r2SCAN+SOC run on LaIr2GeSi (I4mm) finished: mean density of states in a window of roughly ±0.4 eV centred on EF = 0.358 states/eV per atom
optB88-vdW run on rhombohedral Ag2TcBr6 (R-3) finished: lowest optical phonon frequency at Γ (imaginary shown as negative) = 26.56 cm^-1
HSE06 run on ferroelectric LiNbO3 (R3c), Ru substitutional on Li (Ru(Li)), 25% Ru (remark: doubtful) finished: theoretical widest gap in the density of states around EF = 2.216 eV [lab value: undoped LiNbO3 (R3c): optical gap 3.78 eV (single crystal, indirect, non-reduced crystal, optical absorption)]
PBEsol run on hexagonal ZrTiB4(11-20) slab (P6/mmm), 7.7 Å film finished: mean density of states in a window of roughly ±0.2 eV centred on EF = 0.471 states/eV per atom
PET-MAD-S 1.6 (machine-learned potential) run on orthorhombic In3PAs2 (Imm2) finished: formation energy = -0.38 eV/atom
r2SCAN+rVV10 run on orthorhombic SrNi4P2(100) slab (Cmmm), 9.7 Å film finished: work function Φ = 4.18 eV
rVV10 run on PdGeSe3 (C2/m), Ga substituting for Ge, 1 in 6 finished: substitutional energy = -0.24 eV
HSE12s run on tetragonal AgCu4(100) slab (P4/nmm), 10.8 Å film finished: work function Φ = 4.18 eV
r2SCAN run on trigonal Ca3Au2Zn2Sb4 (P-3m1), Ba substitutional on Ca (Ba(Ca)) (12-fold site), 1 in 9 finished: unit cell dimension a = 4.603 Å, c = 15.75 Å, doped-site bond distance d_avg, averaged over the 12 nearest neighbours = 3.517 Å, volume change per atom = 1.984 %
r2SCAN+D3(BJ)-ATM run on monoclinic CdPSe2S (C2/m), 2D sheet, 2 layers finished: ionization potential (IP) = 6.01 eV
PBEsol run on tetragonal AlB2P2As(100) slab (I-4m2), 8.6 Å film finished: work function Φ = 4.95 eV
PBEsol run on RbCuC2 (P4/mmm), (110) surface, 9.5 Å film finished: specific surface energy = 0.15 J/m^2
HSE06 run on monoclinic Sc4NS (C2/m), B substitutional on N (B(N)), 1 in 6 finished: mean density of states in a window of roughly ±0.4 eV centred on EF = 0.448 states/eV per atom
r2SCAN run on La3ScO6 (Amm2), (010) surface, 9.3 Å film finished: theoretical min. direct gap = 3.259 eV
PBEsol run on monoclinic Ga6PAs2Sb3 (Cm), neutral vacant Ga site (Va(Ga)) (next to 2 As and 2 Sb), 36-atom cell, from the pure elements (remark: doubtful) finished: ΔEf = 2.08 eV
SG4 run on TiTaMoIr, (110)-cut slab, about 9 Å thick finished: work function Φ = 4.58 eV
PBEsol run on niccolite (NiAs), neutral As antisite on the Ni site (As(Ni)), 32-atom cell finished: mean density of states in a window of roughly ±0.4 eV centred on EF = 0.530 states/eV per atom
vdW-DF3-opt1 run on cubic Ti3Sn (Pm-3m) finished: mean density of states in a window of roughly ±0.4 eV centred on EF = 1.476 states/eV per atom
optB88-vdW run on tetragonal Ba2Au3Zn4Al (P-4m2), neutral vacant Zn site (Va(Zn)) (site 2 of 3), 40-atom cell finished: mean density of states in a window of roughly ±0.4 eV centred on EF = 0.496 states/eV per atom
vdW-DF-cx run on monoclinic Sr2TeI2 (C2/m) finished: theoretical electronic band gap = 2.80 eV
HSE06 run on SrMoO4 (C2/c), Au substituting for Mo, 1 in 4 (remark: doubtful: two programs disagree under PBEsol) finished: theoretical widest gap in the density of states around EF = 1.490 eV
PBEsol run on Sn3Si4C3 (P1), neutral Si vacancy (site 3 of 4), 30-atom cell, from the pure elements (remark: doubtful: a label or description may not fit the structure that was computed) finished: ΔEf = 0.04 eV
r2SCAN+rVV10 run on monoclinic Ta2Sn4Pt2PSe15 (Cm), close pair finished: minimum distance between the two phosphorus atoms = 2.973 Å
r2SCAN run on orthorhombic Mg6ZnGa (Fmmm), Au substitutional on Mg (Au(Mg)) (next to 2 Ga, 8 Mg and 2 Zn), 1 in 24 finished: mean density of states in a window of roughly ±0.4 eV centred on EF = 0.364 states/eV per atom